Computed values

| Crystal | Space group | Functional | Result | measured |
|---|---|---|---|---|
| Si17N21 | C2/m | HSE06 | HSE06 band gap 3.01 eV | - |
| antimony sulfochloride (SbSCl) | Pnma | derived from a calculation of effective masses (r2SCAN on HSE06+D3's structure, without spin-orbit coupling) | limited DOS mass of electrons calculated with r2SCAN 1.21 m₀ | - |
| Tc4O11F6 | P-1 | r2SCAN+rVV10 | computed EP at the smallest direct gap 0.00 eV | - |
| rucklidgeite (PbBi2Te4) | R-3m | r2SCAN+rVV10 | ρ 7.78 g/cm^3; decomposition energy ΔEd (compound minus competing phases) -2 meV per atom; crystal binding energy relative to isolated atoms 2.94 eV/atom | density = 7.92 g/cm³ (trigonal) |
| CaHgGeO4 | Cmcm | r²SCAN | computed minimum direct band gap 2.05 eV | - |
| silver zinc tin sulfide (Ag2ZnSnS4) | I-42m | r2SCAN+rVV10 | ρ 4.86 g/cm^3; decomposition energy ΔEd (compound minus competing phases) 27 meV per atom; crystal binding energy relative to isolated atoms 3.44 eV/atom | Ag2ZnSnS4 (pirquitasite, I-4): density = 4.822 g/cm³ (X-ray density, natural mineral) |
| CaBiBr2 | P-3m1 | HSE06 | computed minimum direct band gap 0.81 eV | - |
| Cd2GeS4 | I-42m | r2SCAN+rVV10 | ρ 4.08 g/cm^3; crystal binding energy relative to isolated atoms 3.34 eV/atom | - |
| Mg(IO3)2 | P21 | HSE06 | net magnetization 0.00 μB/atom | - |
| ThBi | Fm-3m | linear response in PBEsol | electron-phonon coupling constant λ 0.38 | - |
| RbGeIBr2 | Pmc2_1 | r2SCAN+rVV10 | computed minimum direct band gap 0.95 eV | - |
| Ru3Sn7 | Im-3m | PBEsol | fully quasi-harmonic average linear thermal expansivity at 300 K using the PBEsol functional 10.2 ×10⁻⁶ K⁻¹; magnitude ratio of negative to positive mode contributions to the CTE at 300 K (PBEsol) 0.0 %; PBEsol-calculated average linear TEC mismatch with a 8 × 10⁻⁶ K⁻¹ target in the range 300–1000 K 2.0 ×10⁻⁶ K⁻¹ | - |